DFT results

Task: estimate the HSE06 on r²SCAN geometries result for an O atom (bonded to 3 Ga; 3.21 Å from the defect) (the lower in coupling of 2 such) at an O vacancy (charge 0; the missing O was bonded to 3 Ga; nearest metals Ga at 1.6 Å, Ga at 1.6 Å, Ga at 2.9 Å, Zn at 3.7 Å and Ga at 3.7 Å) in a-Ga-Zn-O (cation ratio Ga:Zn = 5:1) (remark: such values missed their lab check; a learned potential made the glass).
Answer: ¹⁷O quadrupolar coupling constant C_Q 4.76 MHz

Q: What does LAK on r²SCAN geometries give for an O atom (bonded to 1 In and 2 Ga; 2.94 Å from the defect) at an O vacancy (charge 0; the missing O was bonded to 2 Ga and 1 Zn; nearest metals Ga at 1.6 Å, Zn at 1.7 Å, Ga at 2.2 Å, Ga at 2.6 Å and In at 3.3 Å) in amorphous In-Ga-Zn-O (In:Ga:Zn = 1:4:1) (remark: such values missed their lab check; a learned potential made the glass)?
A: The ¹⁷O quadrupolar coupling constant C_Q is 5.64 MHz.